Compound; Space group; Case; Functional; Result
MnFeNiO4; Imma; -; LDA; "D(E) averaged from about 0.4 eV below to about 0.4 eV above EF 0.477 states/eV per atom; near-EF spin polarization 32.74 %; maximum atom-resolved spin moment 3.204 μ_B"
WMo2ReS8; P-6m2; under biaxial strain of +1.2% in the (0001) plane; LDA; D(E) averaged from about 0.4 eV below to about 0.4 eV above EF 0.262 states/eV per atom
Fe2CoNi; P4/mmm; -; LDA; "D(E) averaged from about 0.4 eV below to about 0.4 eV above EF 1.328 states/eV per atom; near-EF spin polarization -1.21 %; maximum atom-resolved spin moment 2.483 μ_B"
Zr6AlSiC4; P-6m2; -; r2SCAN; D(E) averaged from about 0.4 eV below to about 0.4 eV above EF 0.263 states/eV per atom
Ta3V8W; R3m; (0001) plane strained biaxially by +2.4%, remaining dimensions unchanged; PBE; "D(E) averaged from about 0.4 eV below to about 0.4 eV above EF 0.873 states/eV per atom; strain energy per atom 22.23 meV per atom; ⟨σ∥⟩ (tension positive) 9.714 GPa"
CuNiSeTe; Pmm2; -; LDA; D(E) averaged from about 0.4 eV below to about 0.4 eV above EF 0.860 states/eV per atom
hexagonal Mg2Ni; P6222; at 20 GPa; LDA; D(E) averaged from about 0.4 eV below to about 0.4 eV above EF 0.419 states/eV per atom
ordered As2Se0.5S0.5; Pc; under 1 GPa pressure; LDA; D(E) averaged from about 0.4 eV below to about 0.4 eV above EF 0.356 states/eV per atom